1. Y3In3Al [No. 12]: r²SCAN mean Bader charge on yttrium atoms 1.53 e, mean Bader charge on indium atoms -1.50 e, mean Bader charge on aluminum atoms -0.10 e
2. LaAg2Al [P63/mmc]: r²SCAN E_f -0.29 eV per atom
3. CdCr2(P2O7)2 [No. 2]: r²SCAN+U average Bader volume of Cd 16.3 Å3, average Bader volume of Cr 7.6 Å3, average Bader volume of P 2.7 Å3, average Bader volume of O 14.3 Å3
4. TaFeCoAl [F-43m]: r²SCAN Al 3p electron count per atom (filled states) 2.6, band center ε_3p − EF of occupied Al states -3.76 eV